First-principles data

CoNi4Al5 in C2/m, (110) surface, 7.6 Å film; HSE06; work function Φ 4.5 eV
Zn7S6Se in No. 8, point defect V_Zn^{×} (site 3 of 7), 28-atom cell, μi = μi(pure element); optB88-vdW (remark: doubtful: it includes the strain energy of another functional's geometry); formation energy E_f 3.8 eV
BaRu2O6 (barium ruthenium oxide) in No. 55, (100) face, 12.0 Å slab; optB86b-vdW (remark: doubtful: it includes the strain energy of another functional's geometry); specific surface energy 1.0 J/m^2
Zn2BiSbO6 in R-3; HSE06; computed maximum gap around the Fermi energy 3.466 eV; computed HOMO-LUMO gap 3.466 eV
Ba3Ge2Si2 in No. 71, point defect V_Ge^{×}, 35-atom cell, μi = μi(pure element); r2SCAN; formation energy E_f 1.6 eV
Fe2P2O7 in P21/c, (010) surface, 14.7 Å film; PBEsol; E_vac − E_CBM 4.4 eV
Mg2Au3Ag3Hg in Cm; MACE-MPA-0 (machine-learned potential); bulk modulus B 81 GPa
TaNiP in Pnma; mBEEF; computed band gap 0.0 eV
Ti2NiAs (titanium nickel arsenide) in No. 11; SCAN+rVV10 (remark: doubtful: it includes the strain energy of another functional's geometry); formation energy -0.8 eV/atom
HfMoNi6 intermetallic in No. 187; r2SCAN; unit cell dimension a 5.109 Å; cell length c 4.263 Å
At2Br in No. 5, 2D sheet, N = 3 layers; HSE06+D3(BJ); E_vac − E_CBM 4.9 eV
Sc3AgIn2 intermetallic in No. 123; r2SCAN+SOC; DOS within ~0.2 eV of EF 0.716 states/eV per atom
Nb3CN2 in No. 187, point defect V_C^{×}, 48-atom cell, μi = μi(pure element); r2SCAN+SOC (remark: doubtful: it includes the strain energy of another functional's geometry); formation energy E_f 1.9 eV
alpha-cristobalite germanium oxide, (001) face, 10.8 Å slab; r2SCAN+D3(BJ) (remark: doubtful: it includes the strain energy of another functional's geometry); specific surface energy 1.8 J/m^2
Hf5Se8 (hafnium selenide) in No. 12; OFR2 (remark: doubtful: it includes the strain energy of another functional's geometry); formation energy -1.4 eV/atom
Y3CoTe (yttrium cobalt telluride) in No. 11, (010) face, 5.8 Å slab; r2SCAN (remark: doubtful: it includes the strain energy of another functional's geometry); specific surface energy 1.0 J/m^2